Computed values

GGA-PBEsol run on rutile TiO2, (111) film clamped to the lattice of WO2, space group C2/c (remark: not checked against measurements) finished: wavenumber of the lowest-lying optic mode at the Brillouin-zone centre (24-atom cell, no LO–TO splitting) = 61 cm^-1, highest Γ-point optical phonon frequency (24-atom cell, without LO-TO splitting) = 780 cm^-1